DFT results

With r²SCAN+rVV10, we obtain for In3Dy4TlSe8 [P-6m2, #187] a volume of 27.9 Å³ per atom.

Calculations on AlLiCs2Cl6 [Fm-3m, #225] with r2SCAN yield an energy of formation of -2.09 eV per atom.

With r2SCAN, we obtain for Na2Sr4O10 [C2/c, #15] a volume of 14.1 Å³ per atom.

With r2SCAN, we obtain for Cd6W5V5Ti2 [Pmm2, #25] a density of 10.41 g/cm³, an energy above competing phases of 29 meV/atom, a cohesive energy of 4.42 eV/atom and a states at Fermi level of 0.62 per eV per atom.

Calculations on half-Heusler PdYSb with r2SCAN yield a net moment of 0.00 μB per atom.

Calculations on Sb2Te3 [C2/m, #12] with r²SCAN+D4 yield a net moment of 0.00 μB per atom.

With r2SCAN, we obtain for SrAs2O6(10-12) surface [P63/mcm, #193] an ionization potential of 7.18 eV.

With r²SCAN+rVV10, we obtain for Rb2CuZnAlTe4 [I222] a net moment of 0.00 μB per atom.